Q: What does DFT (PBEsol) give for triclinic ordered AgGaS₀.₅Se₁.₅ [P1] (P1 order with 58% unlike pairs)?
A: The ΔE relative to the C2 configuration is 62.62 meV atom⁻¹.